Sc2Mn3Fe (space group No. 194), neutral Sc-on-Fe antisite defect, 36-site supercell; HSE12; electronic DOS in a window of about ±0.4 eV centered on the Fermi energy 0.469 states/eV per atom; spin polarization P close to the Fermi level -42.54 %; net magnetic moment of the simulation cell (spin only) 61.71 Bohr magnetons; highest spin moment of any atom 3.626 Bohr magnetons
Mo2CrWMn2Al2 (space group No. 115); LDA; electronic DOS in a window of about ±0.4 eV centered on the Fermi energy 1.037 states/eV per atom; spin polarization P close to the Fermi level -7.98 %; highest spin moment of any atom 1.218 Bohr magnetons
W3VS5Se3 (space group P3m1), neutral W vacancy (site 2 of 3), 36-atom cell; r²SCAN; electronic DOS in a window of about ±0.4 eV centered on the Fermi energy 0.134 states/eV per atom; spin polarization P close to the Fermi level -25.88 %; net magnetic moment of the simulation cell (spin only) 2.961 Bohr magnetons; highest spin moment of any atom 0.979 Bohr magnetons
La2BiS (space group No. 166), Se atom occupying a S lattice site, 14.3% Se substitution; rev-vdW-DF2; electronic DOS in a window of about ±0.4 eV centered on the Fermi energy 0.424 states/eV per atom
AlB2-type HfB2; SCAN; electronic DOS in a window of about ±0.4 eV centered on the Fermi energy 0.095 states/eV per atom
Cs2AgPbCl6 (space group No. 87), neutral Pb vacancy, 40-site supercell; LDA (remark: doubtful: the average over energy may be far from the value at the Fermi level itself, and can even change the other way); electronic DOS in a window of about ±0.4 eV centered on the Fermi energy 0.185 states/eV per atom
CaLaPt4Sn2 (space group P-6m2); HISS; electronic DOS in a window of about ±0.4 eV centered on the Fermi energy 0.390 states/eV per atom
CaRuFeSi2 (space group No. 119), Ni atom occupying a Fe lattice site, 1 in every 5 substituted; TM; electronic DOS in a window of about ±0.4 eV centered on the Fermi energy 0.567 states/eV per atom; spin polarization P close to the Fermi level -28.24 %; net magnetic moment of the simulation cell (spin only) 7.259 Bohr magnetons; highest spin moment of any atom 1.866 Bohr magnetons